GGA-PBEsol run on Ge2 Ni1 Pd1 (P4mm, #99) finished: formation enthalpy = -0.33 eV atom⁻¹
HSE06 run on cadmium tin arsenide (Ama2, #40) (remark: doubtful: it includes the strain energy of another functional's geometry) finished: formation enthalpy = -0.16 eV atom⁻¹ [observed: CdSnAs2 (I-42d): formation enthalpy = -60.7 kJ/mol]
r²SCAN run on Ag4InBi (F-43m) finished: formation enthalpy = 0.06 eV atom⁻¹
r²SCAN run on Ca1 Cu2 O3 (Pmmn, #59) finished: formation enthalpy = -1.56 eV atom⁻¹